Computed values

Formula; Functional; Remark; Result
Rh(100)/Cu2ZnGeTe4(001); r2SCAN+rVV10; this method failed a lab check: work of separation; work per unit area to separate the interface into two free surfaces 2.90 J/m2
Fe2P-structured Pd2Si(10−11) with a Ta(110) overlayer; r2SCAN+rVV10; this method failed its lab check; "reversible work per unit area to separate the interface into two free surfaces 3.77 J/m2; adhesion work (no more than twice the surface energy of the metal) 3.77 J/m2; Young–Dupré contact angle 71 deg"
Ba2Nb5O9(001)/As2Se3(010); r2SCAN+rVV10; this method failed a lab check: work of separation; work per unit area to separate the interface into two free surfaces 0.94 J/m2
Nb3Te(111)/TiSi(001); r2SCAN+rVV10; -; "work per unit area to separate the interface into two free surfaces 3.61 J/m2; d_min (film–substrate) 2.43 Å; Φ(Nb3Te) − Φ(TiSi) -0.32 eV"
MgPd(111)/As(0001); r2SCAN+rVV10; -; "work per unit area to separate the interface into two free surfaces 1.36 J/m2; d_min (film–substrate) 2.44 Å; Φ(MgPd) − Φ(As) 0.02 eV"
IrO2(110)/Ba2SnO4(001); r2SCAN+rVV10; this method failed a lab check: work of separation; work per unit area to separate the interface into two free surfaces 1.29 J/m2
PdCoO2(01-12)/ZnO(10-10); r2SCAN+rVV10; this method failed a lab check: work of separation; work per unit area to separate the interface into two free surfaces 1.44 J/m2
BaCO3(001)/BaZnOS(010); r2SCAN+rVV10; -; "work per unit area to separate the interface into two free surfaces 0.28 J/m2; d_min (film–substrate) 3.21 Å; interface dipole Δ -0.12 eV"